{"formula": "alpha-quartz silica", "sg": "P3₂21", "case": "boron in an interstitial position (Bᵢ), net spin 1 μB at charge +2 and 0 μB at charge +1, in a metastable form at charge +1", "xc": "HSE06", "remark": "one charge is never the lowest (negative U); one vibration describes it poorly; such values missed their lab check", "Huang–Rhys factor in charge state +2, starting from the geometry of charge state +1": 72, "effective vibrational quantum ħΩ at charge +2 along the generalized coordinate Q between charge states +2 and +1 [meV]": 41, "Huang–Rhys factor in charge state +1, starting from the geometry of charge state +2": 71, "effective vibrational quantum ħΩ at charge +1 along the generalized coordinate Q between charge states +2 and +1 [meV]": 31, "PL band width W(0 K) for electron capture by the +2 state [eV]": 0.55}